Simulation summary

## tetragonal Rh₆SiAsP [I4mm]
DFT (PBEsol) results
magnetic moment: 0.00 μ_B/atom

## ScIrSb [F-43m], (111) surface
RPBE results
H adsorption energy (RPBE): -0.74 eV
E_ads of CH₃ (RPBE): 0.44 eV
H adsorption energy minus CH₃ adsorption energy (RPBE): -1.18 eV

## tetragonal Sc₂ZrAl [I4/mmm]
DFT (PBE) results
calculated bandgap: 0.00 eV

## orthorhombic Na₂PtO₂ [Immm]
r2SCAN meta-GGA results
volumetric mass density: 6.71 g/cm^3
energy relative to competing phases: -30 meV/atom
cohesive energy Ec: 3.95 eV atom⁻¹

## SrZn2As2 [P-3m1]
HSE06 hybrid DFT results
calculated bandgap: 1.15 eV

## rhombohedral bismuth triiodide
r2SCAN+rVV10 results
volumetric mass density: 5.70 g/cm^3
energy relative to competing phases: -146 meV/atom
cohesive energy Ec: 2.24 eV atom⁻¹
experimental value: density = 5.64 g/cm³ (printed as specific gravity), cohesive energy = 1.62 eV per atom (heats of formation)

## 3C-SiC:NV⁻ (cap Ge/Ge/Ge, strain ε = (−2%, −2%, +2%))
PBE results
ZPL: 1.209 eV
1/Γ_rad: 61.1 ns
Stark dipole (z component): 1.72 D

## Si: silicon with 2 Pd and 1 H added, in charge state +1, structure 787cc8
PBEsol results
net change in energy since the start: 0.04 eV

## monoclinic PdHfF₈ [C2/m]
r2SCAN+rVV10 results
magnetic moment: 0.00 μ_B/atom

## tetragonal RbNdTe₄ [P4/nbm], face: (0 0 1)
r2SCAN+rVV10 results
A({001})/A_total from the Wulff construction: 20 %

## trigonal InGa(BO₃)₂ [P312]
r2SCAN+rVV10 results
volume per atom: 9.6 Å^3/atom

## tetragonal LuBiO₂Cl₂ [P4mm]
r2SCAN meta-GGA results
formation enthalpy: -2.35 eV atom⁻¹

## tetragonal Sr₂InO₃Cl [P4/nmm]
HSE06 hybrid DFT results
calculated bandgap: 3.72 eV

## cubic SrAu (110) surface [Pm3̄m]
DFT (PBE) results
work function Φ: 2.66 eV

## Na-doped (10^18.55 cm⁻³) SnS alloyed with 10% SnSe and grown at 400 °C with an anion share of 0.85
HSE (33% exact exchange) results
acceptor level above the valence band maximum: 0.00156 eV

## BaInGeH [P3m1]
HSE06 hybrid DFT results
calculated direct gap Eg^dir: 0.86 eV

## SiO₂ with the STF topology at 330 K and 1.5 bar, 10% SF₆, balance N₂
PBE-D4 results
adsorption selectivity S_ads: 1300

## LaPt2Sn2 [P4/nmm]
r2SCAN meta-GGA results
volume per atom: 22.8 Å^3/atom

## cubic SmMgAu₂ [Fm3̄m]
r2SCAN meta-GGA results
remark: 4f levels left out
calculated bandgap: 0.00 eV

## hexagonal Mg₃Ir [P6₃cm], point defect Hᵢ
r2SCAN meta-GGA results
binding energy of a single interstitial H atom: 0.31 eV
volume occupied by a single inserted H atom: 3.0 Å^3
change in total cell magnetisation on addition of one hydrogen atom: 0.00 Bohr magnetons

## rhombohedral Ba₃LaBi₃ [R3c], spin polarisation off
DFT (PBE) results
formation enthalpy: -1.01 eV atom⁻¹

## Ca2BiI [C2/m]
r2SCAN+rVV10 results
magnetic moment: 0.00 μ_B/atom

## YNiSi2 [Cmcm]
r2SCAN meta-GGA results
volumetric mass density: 5.24 g/cm^3
energy relative to competing phases: -30 meV/atom
cohesive energy Ec: 5.40 eV atom⁻¹
N(EF): 0.34 per eV per atom

## orthorhombic LiInSiO₄ [Pnma]
r2SCAN+rVV10, averaged at 300 K results
mean hole effective mass mh*: 3.62 m_e